Computed values

ωB97M-V//r2SCAN+rVV10 gives the etch step (*O)Si(CH3)3 + HF(g) → *OH + SiF(CH3)3(g) (HF breaking the last Si-O back bond) on α-cristobalite SiO2(101) surface with 2.4 trimethylsiloxy groups/nm² and 2.4 OH/nm² (surface area of 1.63 nm² per cell) (remark: not checked against measurements) a pre-reaction adsorption energy, negative for a bound state of -0.53 eV, a net reaction energy including product desorption, relative to the separated reactants of -0.23 eV, an overall reaction energy at the most favorable site found, separated reactants to separated products of -0.32 eV, a final-state energy before desorption, relative to the separated reactants of -0.83 eV and an energy change on desorption of the gaseous product of 0.60 eV.

RPBE//r2SCAN+rVV10 gives the reaction N-H* + Si2Cl6 → N-Si(SiCl3)Cl2* + HCl (first ligand exchange; SiCl3 = trichlorosilyl) on NH2/H-terminated Si(100)-(2×1) (one of each per dimer, all NH2 on the same side of the dimer row) (in-plane supercell area of 1.18 nm²) (remark: not checked against measurements) an adsorption energy prior to reaction (negative values indicate binding) of 1.05 eV, an energy of the separated products relative to the separated reactants of 0.61 eV, a reaction energy ΔE from non-interacting reactants to adsorbed products, desorption not included of 0.70 eV and an energy required to desorb the gaseous product of -0.09 eV.